First-principles data

[r²SCAN] Ti2RuSi (space group #8): volume = 14.7 Å³ per atom
[r2SCAN+rVV10] CuTaF8 (space group #13): volume = 12.6 Å³ per atom
[r2SCAN+rVV10] K7Mg3Os2Ta2O12F9 (space group P4/nmm): volume = 12.3 Å³ per atom
[r2SCAN+U] CoScZrO5 (space group #4): volume = 12.9 Å³ per atom
[r2SCAN+rVV10] Ru3Te5 (space group #166): volume = 23.2 Å³ per atom
[r2SCAN+U] LiNiCo2O4 (space group #74): volume = 9.1 Å³ per atom
[r²SCAN] Ca2Fe2TaN5 (space group #36): volume = 13.8 Å³ per atom
[r2SCAN+rVV10] VS3 (space group P21/m): volume = 17.8 Å³ per atom
[r²SCAN] Zr2Fe2In (space group #65): volume = 18.2 Å³ per atom
[r2SCAN+rVV10] Sb2SiTe5 (space group #15): volume = 32.3 Å³ per atom
[r2SCAN+rVV10] Al2Sn2O5 (space group P21/c): volume = 13.0 Å³ per atom
[HSEsol] BaMg2P2 (space group #139): volume = 23.3 Å³ per atom